* RhPtPd₂Ga₂(1 1 0) surface [Pmc2₁, no. 26], 3.6 Å film: PBEsol DOS within ~0.2 eV of EF 0.824 states/eV per atom
* Pd4Au4Ag, (100) film, about 8 Å thick (on the ordered crystal's own axes), with Ni for the outermost Au: PBEsol DOS within ~0.2 eV of EF 1.494 states/eV per atom, spin polarization near the Fermi level -69.28 %, highest spin magnetic moment among all atomic sites 0.887 μB
* RhPt8Al2 [C2/m], (001) surface, 11.8 Å film: HSE06 DOS within ~0.2 eV of EF 0.532 states/eV per atom
* V₂MoAu [P4/mmm, no. 123]: WC DOS within ~0.2 eV of EF 1.129 states/eV per atom, average electron speed at the Fermi level 2.651 10⁵ m/s
* SrNi₂Ga₂(1 0 0) surface [P4/nmm, no. 129], 4.2 Å film: HSE06 (remark: doubtful) DOS within ~0.2 eV of EF 0.325 states/eV per atom
* MoIr₅Al₄(1 0 1) surface [P4/mmm, no. 123], 5.7 Å film: PBEsol DOS within ~0.2 eV of EF 0.567 states/eV per atom
* TiTaIn₂(1 1 0) surface [P4/mmm, no. 123], 6.2 Å film: PBEsol DOS within ~0.2 eV of EF 0.958 states/eV per atom
* SrCu3Ge2 [C2/m], (100) surface, 7.1 Å film: r2SCAN+D3(BJ)+SOC (remark: doubtful) DOS within ~0.2 eV of EF 0.450 states/eV per atom
* ZrS(1 0 0) surface [P4/nmm, no. 129], 8.9 Å film: LDA DOS within ~0.2 eV of EF 0.682 states/eV per atom
* Pd₃Au(1 0 0) surface [I4/mmm, no. 139], 5.9 Å film: r2SCAN+SOC DOS within ~0.2 eV of EF 1.576 states/eV per atom
* YB₂C(1 0 0) surface [Pbam, no. 55], 6.7 Å film: LDA DOS within ~0.2 eV of EF 0.236 states/eV per atom
* ZrVTe4 [P2/m], sheet, 1 layer: TM (remark: doubtful) DOS within ~0.2 eV of EF 0.442 states/eV per atom, spin polarization near the Fermi level 55.51 %
* LiBi(1 1 0) surface [P4/mmm, no. 123], 21.3 Å film: vdW-DF-C09 DOS within ~0.2 eV of EF 0.298 states/eV per atom
* Ca5Pd4Ag [P4/mmm], (110) surface, 9.9 Å film: SG4 DOS within ~0.2 eV of EF 0.372 states/eV per atom
* HfTa₅Mo₄(1 1 0) surface [P4/mmm, no. 123], 4.5 Å film: r2SCAN+rVV10 (remark: doubtful) DOS within ~0.2 eV of EF 1.054 states/eV per atom
* RuIn₃, thin (100)-oriented layer, about 7 Å thick: r²SCAN DOS within ~0.2 eV of EF 0.490 states/eV per atom